compound	symmetry	theory	result
BFeNi	Pnma, #62	DFT (r2SCAN)	mean Bader basin volume (Fe) 9.3 Å³; mean Bader basin volume (Ni) 9.7 Å³; mean Bader basin volume (B) 8.1 Å³
BiCeOSe₂	P4/nmm, #129	hybrid DFT (HSE06)	sizes of the largest moments within atomic spheres (Ce) 0.93 μB
Cs3Hg2Cl2F5	I4/mmm	r2SCAN+rVV10	mean electron effective mass 0.49 m_e
Pd₂RhTe₆	C2/m, #12	r2SCAN+rVV10	width of hyperbolic range 0.00 eV; mean interband ε2 from 800 to 2500 nm 27